First-principles data

V2CGe MAX phase, at 9 GPa | WC | density of states within about 0.2 eV of the Fermi energy 0.646 states/eV per atom
BaSr3CaO5 (Cm) | r2SCAN meta-GGA | highest Γ-point phonon frequency of the simulation cell 434.8 cm^-1 | ΔE_mix vs. C2/m BaSr4O5 and C2/m BaCa4O5 11.63 meV/atom
NiAu2Sn2 (P-6m2) | HSE06 hybrid DFT | density of states within about 0.2 eV of the Fermi energy 0.264 states/eV per atom
Ag4Zn2Si2Se3S5 (P1), uniaxial [100] strain of +4.5% | HSE06 hybrid DFT | computed electronic band gap 2.35 eV